DFT results

Crystal & Space group & Functional & Result \\
\hline
Pd8AlTe2 & C2/m & r²SCAN & DOS at E$_F$ with SOC 0.36 per eV per atom \\
CoFe$_5$Hf$_6$ & Immm, #71 & r²SCAN & DOS at E$_F$ with SOC 0.34 per eV per atom; cohesive energy including spin-orbit coupling 5.51 eV per atom \\
Fe$_2$Ga$_4$Hf$_3$ & C2/m, #12 & r²SCAN & DOS at E$_F$ with SOC 0.39 per eV per atom \\
In$_2$Mg$_5$Sn$_2$ & C2/m, #12 & r²SCAN & DOS at E$_F$ with SOC 0.36 per eV per atom \\
Ca$_4$GaSn & C2/c, #15 & r²SCAN & DOS at E$_F$ with SOC 0.39 per eV per atom \\
O$_6$OsSr$_2$Zn double perovskite & - & r²SCAN & DOS at E$_F$ with SOC 0.44 per eV per atom \\
Pd$_{12}$Pt$_3$Rh & P4/mmm, #123 & r²SCAN & DOS at E$_F$ with SOC 1.46 per eV per atom \\
AlAu$_3$La$_2$ & Pmm2, #25 & r²SCAN & DOS at E$_F$ with SOC 0.63 per eV per atom \\
BaCaMg$_2$Sn$_2$ & P$\bar{3}$m1, #164 & r²SCAN & DOS at E$_F$ with SOC 0.14 per eV per atom \\
MgZn2-type Au$_2$K & - & r²SCAN & DOS at E$_F$ with SOC 0.23 per eV per atom \\
La8PtGa2 & C2/m & r²SCAN & DOS at E$_F$ with SOC 0.80 per eV per atom \\
Cr$_5$HgSe$_8$ & C2/m, #12 & r²SCAN & DOS at E$_F$ with SOC 0.28 per eV per atom \\
Au$_2$Ba$_5$Ga & I4/mcm, #140 & r²SCAN & DOS at E$_F$ with SOC 0.85 per eV per atom \\
Cs6Au2I2Br & C2/m & r²SCAN+rVV10 & DOS at E$_F$ with SOC 0.07 per eV per atom \\
Co$_2$PdSb$_4$Ti$_8$ & I$\bar{4}$2m, #121 & r²SCAN & DOS at E$_F$ with SOC 0.53 per eV per atom \\
NiPt$_{14}$W & P4/mmm, #123 & r²SCAN & DOS at E$_F$ with SOC 1.02 per eV per atom; cohesive energy including spin-orbit coupling 5.37 eV per atom \\